## amorphous multicomponent oxide with In, Ga and Zn cations in a mole ratio of 1:2:1, O atom (bonded to 2 In, 1 Ga and 1 Zn; 3.97 Å from the defect) at interstitial H (charge -1; as a hydroxyl; nearest metals Ga at 2.5 Å, Ga at 2.6 Å, Ga at 2.6 Å, In at 2.7 Å and Ga at 3.4 Å)
HSE06 on r2SCAN geometries results
remark: such values missed their lab check; a learned potential made the glass; metals trap two of the electrons, and in HSE06 such forms are almost never as stable as charge +1; includes a lasting rearrangement of the glass
quadrupole coupling C_Q of ¹⁷O: -2.51 MHz

## polar orthorhombic (Pca21) Hf$_{0.5}$Zr$_{0.5}$O$_2$ with La on 6.25% of the cation sites and compensating vacancies on 1.56% of the O sites, (111) thin film under +3% epitaxial strain, equal biaxial, one Hf$_{15}$Zr$_{15}$La$_2$O$_{63}$ SQS supercell, single-domain, Cartesian 1 along the longest lattice vector of the polar cell, 3 along +P with fluorite as the zero of polarization
r2SCAN+rVV10 results
remark: not checked against measurements
piezoelectric constant d33,f of a clamped film (along its normal): -2.63 pm/V

## gaseous Fe(allyl)⁻, quintet, anion of: (allyl)iron
ωB97X-D3(BJ) results
shortest Fe-C distance (center to ligand): 2.037 Å
longest Fe-C distance (center to ligand): 2.208 Å

## MoClBr⁺ formation from gas-phase MoCl$_2$Br (e⁻ + MoCl$_2$Br → MoClBr⁺ + Cl + 2e⁻)
B2GP-PLYP-D3(BJ)//ωB97X-D3(BJ) results
remark: not checked against measurements
thermochemical threshold energy at 0 K: 12.42 eV

## an adlayer of atomic F on Si-terminated NbSi2(10-12), 1.53 nm² cell
optB88-vdW//rev-vdW-DF2 results
remark: not checked against measurements
mean formation energy per adsorbate (0.7 per nm², against F2(g)): -4.02 eV
mean formation energy per adsorbate (2.0 per nm², against F2(g)): -4.03 eV

## α-cristobalite SiO2(101) with 4.9 single silanols per nm², etch step (*NH)(*O)2SiF + HF(g) → (*NH)(*O)SiF2 + *OH (HF breaking the Si-O back bond; NH in place of one of the site's O neighbours), 1.63 nm² cell
HSE06-D3(BJ)//r2SCAN+rVV10 with a ωB97M-V cluster correction results
remark: not checked against measurements
adsorption energy before reaction (negative if bound): -0.63 eV
reaction energy (from the separated reactants to the product): 0.40 eV

## a-InGaZnO$_4$ at a low density of 4.75 g/cm³, In atom (bonded to 5 O at 2.07 to 2.30 Å), melt-quench model no. 5, without defects
HSE06 on r2SCAN geometries results
remark: such values missed their lab check, which had only other elements; a learned potential made the glass
quadrupole coupling C_Q of ¹¹⁵In: -223 MHz

## gas-phase DEA reaction SF$_2$Br + e⁻ → SFBr⁻ + F
B2GP-PLYP-D3(BJ)//ωB97X-D3(BJ) results
remark: not checked against measurements
thermochemical threshold energy at 0 K: 0.07 eV

## gas-phase dissociative ionization e⁻ + InH(OiPr) → In(OiPr)⁺ + H + 2 e⁻
CCSD(T)//ωB97X-D3(BJ) results
remark: not checked against measurements
thermochemical threshold energy at 0 K: 9.15 eV

## amorphous multicomponent oxide with In, Ga and Zn cations in a mole ratio of 1:1:4, O atom (bonded to 4 Zn; 2.58 Å from the defect) at an O vacancy (charge +2; the missing O was bonded to 1 In and 3 Zn; nearest metals In at 2.0 Å, Zn at 2.4 Å, Zn at 2.4 Å, Zn at 2.5 Å and Zn at 3.1 Å)
DFT-r2SCAN results
remark: not checked against measurements; a learned potential made the glass; without the cell's charged background, about 0.2 eV higher per unit of positive charge; with the core hole its sign may differ
initial-state O 1s binding-energy shift (relative to its element's mean in the defect-free film): 0.08 eV
initial-state O 1s binding-energy shift (relative to the same atom without the defect): 0.67 eV

## W(110) (clean surface), reaction [C11H19O2]* + HfCl4 → Cl* + [C11H19O2]HfCl3* at a full inhibitor layer of 2,2,6,6-tetramethyl-3,5-heptanedione (enol) (bound by Hthd → C11H19O2* + ½ H2; 1.3 per nm²), simulation cell cross-section 1.48 nm²
r2SCAN+rVV10 results
remark: not checked against measurements
reaction energy (from the separated reactants to the adsorbed products): 0.11 eV

## gas-phase electron-impact dissociative ionization GaCl$_3$(AsH$_3$) + e⁻ → Cl⁺ + GaCl$_2$(AsH$_3$) + 2e⁻
CCSD(T)//ωB97X-D3(BJ) results
remark: not checked against measurements
thermochemical threshold energy at 0 K: 17.26 eV